Computed values

A defect pair of Cl replacing O and F at an interstitial site (Cl_O–F_i) in m-zirconium(IV) oxide (charge -1, spin 1/2, on the O site with 3 Zr at a mean 2.09 Å, about C1 symmetry, nucleus: Cl with 4 Zr at 2.48 to 2.85 Å, 5 O at 2.54 to 2.82 Å and 1 F at 2.55 Å, part of the defect, 2.48 Å from the atom with the most spin) was studied in DFT-HSE06 (remark: the isotropic part lacks core polarization; in a test radical the isotropic part was over 25% off the all-electron value), where its isotropic ³⁵Cl hyperfine coupling a equals -4.19 MHz and its axial ³⁵Cl hyperfine coupling b (A∥ = a + 2b) equals -0.53 MHz. Within PBEsol on HSE06 geometries, Cl on O's site next to Zr on Al's site in alpha-Al2O3 (R-3c) (charge 0, spin 1, about C1 symmetry, nucleus: Cl with 3 Al at 2.11 to 2.26 Å and 1 Zr at 2.35 Å, part of the defect, 2.35 Å from the atom with the most spin) (remark: the ground state is unsure; the isotropic part lacks core polarization; in a test radical the isotropic part was over 25% off the all-electron value) is found to have an isotropic ³⁵Cl hyperfine coupling a of -3.02 MHz and an axial ³⁵Cl hyperfine coupling b (A∥ = a + 2b) of 1.41 MHz. Within PBEsol on HSE06 geometries, Cl on C's site next to Si on C's site in 4H-SiC (P63mc) (4H polytype, charge +2, spin 1/2, on the hexagonal site of C and the quasi-cubic site of C, about Cs symmetry, nucleus: Cl with 4 Si at 2.23 to 2.54 Å, part of the defect, 2.54 Å from the atom with the most spin) (remark: the isotropic part lacks core polarization; in a test radical the isotropic part was over 25% off the all-electron value) is found to have an isotropic ³⁵Cl hyperfine coupling a of 80.4 MHz and an axial ³⁵Cl hyperfine coupling b (A∥ = a + 2b) of 1.53 MHz.